Calculated properties

[MS2] tungsten sulfide (WS2) (P6_3/mmc): average electron effective mass = 0.51 m₀
[DFT-LDA] BN (P-6m2), 2D sheet, number of layers: 5: average electron effective mass = 0.52 m₀